Computed values

transition-state theory on optB88-vdW//r2SCAN+rVV10 gives the reaction Si-H* + SiCl4 → Si-Cl* + SiHCl3 on Si(100)-2×1:H, with a single H on every dimer atom (in-plane cell area 1.18 nm², pressure of the gas 10 Pa) (remark: r2SCAN+rVV10 missed its lab check on sticking probabilities) an Arrhenius activation energy of the reaction from the adsorbed state at 250 °C of 1.55 eV, a base-10 logarithm of the unimolecular rate constant from the adsorbed state in s⁻¹ at 250 °C of -2.9, a log10 of the rate constant of the reverse reaction in s⁻¹ at 250 °C of -4.3 and a lg of the reactive collision probability at the surface at 250 °C of -15.5.

transition-state theory on rev-vdW-DF2//r2SCAN+rVV10 gives the reaction [C5H4N]* + Ru(EtCp)2 → EtCp* + [C5H4N]Ru(EtCp)* (Ru(EtCp)2 = bis(ethylcyclopentadienyl)ruthenium) at a full inhibitor layer of pyridine (bound by pyridine → C5H4N* + ½ H2; 4.5 per nm²), less one molecule per cell, on clean TiN(100) surface (in-plane cell area 1.78 nm², pressure of the gas 10 Pa) (remark: not checked against measurements; a structure isn't fully relaxed; from a constrained structure, not a true saddle; its electronic state is in doubt; with estimated vibrations) an Arrhenius activation energy of the reaction from the adsorbed state at 250 °C of 6.02 eV and a base-10 logarithm of the unimolecular rate constant from the adsorbed state in s⁻¹ at 250 °C of -44.5.